Calculated properties

reaction Ru(CH2CHCHCH2)(PhEt)(g) + 4 HCHO(g) → Ru(s) + 6 C2H2(g) + 4 CO(g) + 6 H2(g), PhEt: ethylbenzene by ωB97M-V with measured sublimation enthalpies (remark: this method missed its lab check) => reaction enthalpy at 298 K 12.32 eV